Computed values

amorphous Ni50Ta50, without spin, neighbours within 0.45 Å of the summed covalent radii | r²SCAN (remark: a learned potential made the glass) | average Ni-Ni CN: 4.03 | mean number of Ta neighbors around Ni: 6.94 | mean number of Ni neighbors around Ta: 6.94 | average Ta-Ta CN: 7.79